Calculated properties

PBEsol+D3(BJ) gives a neutral native phosphorus interstitial (P<sub>i</sub>) in Al<sub>7</sub>P<sub>2</sub>As<sub>5</sub> (I-4m2) (70-atom supercell, referenced to the pure elements) (remark: doubtful: it includes the strain energy of another functional's geometry) a ΔE<sub>f</sub> of 2.48 eV.
DFT-PBEsol predicts that a neutral vacancy on the zinc sublattice (VZn) (site 4 of 5) in HgZn<sub>5</sub>Se<sub>3</sub>Te<sub>3</sub> (Cm) (36-atom supercell, referenced to the pure elements) has a ΔE<sub>f</sub> of 2.23 eV.
hybrid DFT (HSE06) gives a neutral vacancy on the silicon sublattice (VSi) (site 2 of 8) in SnGe<sub>2</sub>Si<sub>4</sub> (R3m) (42-atom supercell, referenced to the pure elements) (remark: doubtful: it includes the strain energy of another functional's geometry) a ΔE<sub>f</sub> of 1.80 eV.
MACE-MPA-0 (machine-learned potential) predicts that a neutral vacancy on the nickel sublattice (VNi) (12-fold site) in Ni<sub>5</sub>Si<sub>2</sub> (Cccm) (Si-rich limit, 28-atom supercell) has a ΔE<sub>f</sub> of 0.47 eV.
hybrid DFT (HSE06) predicts that a neutral vacancy on the oxygen sublattice (VO) in La<sub>6</sub>In<sub>2</sub>NO (Fm-3m) (40-atom supercell, referenced to the pure elements) (remark: doubtful: it includes the strain energy of another functional's geometry) has a ΔE<sub>f</sub> of 6.77 eV.
DFT-PBEsol gives a neutral vacancy on the titanium sublattice (VTi) in Ta<sub>3</sub>WTi<sub>2</sub>C<sub>6</sub> (P-1) (24-atom supercell, referenced to the pure elements) a ΔE<sub>f</sub> of 6.07 eV.
DFT-PBEsol gives a neutral molybdenum-on-tantalum antisite defect (MoTa) in TaWMo<sub>5</sub> (I4mm) (35-atom supercell, referenced to the pure elements) a ΔE<sub>f</sub> of 0.57 eV.
hybrid DFT (HSE06) gives a neutral vacancy on the yttrium sublattice (VY) (site 1 of 2) in LaY<sub>4</sub>Al<sub>5</sub> (P4/mmm) (40-atom supercell, referenced to the pure elements) (remark: doubtful: it includes the strain energy of another functional's geometry) a ΔE<sub>f</sub> of 1.83 eV.
r²SCAN+SOC predicts that a neutral Ag interstitial in Ag3CuIn8 (P422) (24-atom cell, from the pure elements) (remark: doubtful: it includes the strain energy of another functional's geometry) has a ΔE<sub>f</sub> of 0.75 eV.
hybrid DFT (HSE06) gives a neutral vacancy on the oxygen sublattice (v<sub>O</sub>) in PbVAsO<sub>6</sub> (P312) (27-atom supercell, referenced to the pure elements) (remark: doubtful: it includes the strain energy of another functional's geometry) a ΔE<sub>f</sub> of 0.68 eV.
MACE-MPA-0 (machine-learned potential) predicts that a neutral vacancy on the zirconium sublattice (VZr) (site 2 of 5) in Zr<sub>12</sub>In<sub>3</sub>Ga (P4/mmm) (32-atom supercell, referenced to the pure elements) has a ΔE<sub>f</sub> of 1.55 eV.
r²SCAN+rVV10 predicts that a neutral Ag vacancy in NiAgCu6 (Pm) (32-atom cell, from the pure elements) (remark: doubtful: it includes the strain energy of another functional's geometry) has a ΔE<sub>f</sub> of 0.73 eV.
r²SCAN+rVV10+SOC predicts that a neutral vacancy on the tellurium sublattice (VTe) (site 3 of 6) in Cd<sub>4</sub>Hg<sub>3</sub>SeTe<sub>6</sub> (P1) (28-atom supercell, referenced to the pure elements) (remark: doubtful: it includes the strain energy of another functional's geometry) has a ΔE<sub>f</sub> of 2.04 eV.
DFT-PBEsol predicts that a neutral germanium-on-platinum antisite defect (GePt) in Pt<sub>3</sub>Pd<sub>3</sub>GeSi<sub>2</sub> (P3) (27-atom supercell, referenced to the pure elements) has a ΔE<sub>f</sub> of 2.59 eV.
DFT (LDA) gives a neutral selenium-on-sulfur antisite defect (SeS) in Pb<sub>2</sub>SSe (P4/mmm) (32-atom supercell, referenced to the pure elements) a ΔE<sub>f</sub> of 0.15 eV.
MS0 predicts that a neutral vacancy on the silver sublattice (VAg) in Ag<sub>3</sub>O (P-31m) (O-rich limit, 24-atom supercell) (remark: doubtful: it includes the strain energy of another functional's geometry) has a ΔE<sub>f</sub> of 0.97 eV.
MACE-MPA-0 (machine-learned potential) gives a neutral Pd vacancy in Sc2PdZn5 (P21/m) (32-atom cell, from the pure elements) a ΔE<sub>f</sub> of 1.68 eV.
vdW-DF-C09 gives a neutral Sc vacancy in ScPt5Pd2 (I4/mmm) (32-atom cell, from the pure elements) (remark: doubtful: it includes the strain energy of another functional's geometry) a ΔE<sub>f</sub> of 5.90 eV.
BEEF-vdW predicts that a neutral N interstitial in PdGa5 (I4/mcm) (24-atom cell, Pd-rich) (remark: doubtful: it includes the strain energy of another functional's geometry) has a ΔE<sub>f</sub> of 1.23 eV.
r²SCAN+D3(BJ)-ATM predicts that the neutral lithium interstitial (Li<sub>i</sub>) in Al<sub>2</sub>S<sub>3</sub> (aluminium sulphide) (R-3) (Al-rich limit, 70-atom supercell) (remark: doubtful: it includes the strain energy of another functional's geometry) has a ΔE<sub>f</sub> of -0.33 eV.
MACE-MPA-0 (machine-learned potential) gives a neutral Cu vacancy (next to 3 Ag, 2 Au and 3 Sn) in Au4AgCu2Sn5 (P3m1) (36-atom cell, from the pure elements) a ΔE<sub>f</sub> of 0.19 eV.
DFT-PBEsol gives a neutral vacancy on the aluminum sublattice (VAl) (3-fold site) in PtAl<sub>3</sub> (Cmcm) (Al-rich limit, 32-atom supercell) a ΔE<sub>f</sub> of 1.51 eV.
PET-OMat-S+D3(BJ) (machine-learned potential) predicts that a neutral Te-on-Cd antisite (site 1 of 5) in Cd5Zn2Te7 (R3m) (42-atom cell, from the pure elements) has a ΔE<sub>f</sub> of 2.12 eV.
PET-OMAD-S (machine-learned potential) gives a neutral vacancy on the selenium sublattice (VSe) (site 3 of 4) in Pb<sub>7</sub>SnSe<sub>8</sub> (P-1) (32-atom supercell, referenced to the pure elements) a ΔE<sub>f</sub> of 2.16 eV.
DFT-PBEsol gives a neutral missing Al atom in ordered In₀.₂₅Ga₀.₂₅Al₀.₅N (I-42m, tetragonal) (32-atom supercell, referenced to the pure elements) a ΔE<sub>f</sub> of 8.96 eV.
DFT (r2SCAN) gives a neutral vacancy on the magnesium sublattice (VMg) in MgSc<sub>2</sub>In (Cmcm) (32-atom supercell, referenced to the pure elements) a ΔE<sub>f</sub> of 1.43 eV.
DFT (r2SCAN) predicts that a neutral indium-on-strontium antisite defect (InSr) (next to 4 Au and 12 In) in Sr<sub>2</sub>AuIn<sub>7</sub> (P4mm) (30-atom supercell, referenced to the pure elements) has a ΔE<sub>f</sub> of 2.50 eV.
DFT-PBEsol predicts that a neutral vacancy on the carbon sublattice (VC) (site 3 of 6) in Si<sub>2</sub>C<sub>3</sub> (Cm) (Si-rich limit, 50-atom supercell) has a ΔE<sub>f</sub> of 3.55 eV.
PET-OMat-S+D3(BJ) (machine-learned potential) gives the neutral hydrogen interstitial (H<sub>i</sub>) in Mg<sub>2</sub>CdZn<sub>2</sub>O<sub>5</sub> (R-3m) (40-atom supercell, referenced to the pure elements) a ΔE<sub>f</sub> of 1.58 eV.
DFT-PBEsol gives a neutral vacancy on the aluminum sublattice (VAl) in Ga<sub>3</sub>AlP<sub>2</sub>Sb<sub>2</sub> (Cmm2) (32-atom supercell, referenced to the pure elements) a ΔE<sub>f</sub> of 2.36 eV.
r²SCAN+rVV10 predicts that a neutral vacancy on the phosphorus sublattice (VP) (site 2 of 4) in Al<sub>6</sub>P<sub>4</sub>AsSb (Pm) (48-atom supercell, referenced to the pure elements) (remark: doubtful: it includes the strain energy of another functional's geometry) has a ΔE<sub>f</sub> of 4.65 eV.
DFT-PBEsol gives a neutral selenium-on-bromine antisite defect (SeBr) in a sheet of PtSe<sub>2</sub>Br<sub>2</sub> (20-atom supercell, referenced to the pure elements) a ΔE<sub>f</sub> of 1.42 eV.